{"formula": "CdBe3Se4", "sg": "P21", "xc": "HSEsol", "theoretical direct band gap [eV]": 3.72, "volumetric mass density [g/cm3]": 4.97, "energy relative to competing phases [meV atom⁻¹]": 30}
{"formula": "NiAl2GeO6", "sg": "R3", "xc": "PBE0", "theoretical direct band gap [eV]": 6.32, "theoretical fundamental gap including spin–orbit effects [eV]": 6.26, "volumetric mass density [g/cm3]": 5.20, "energy relative to competing phases [meV atom⁻¹]": 40}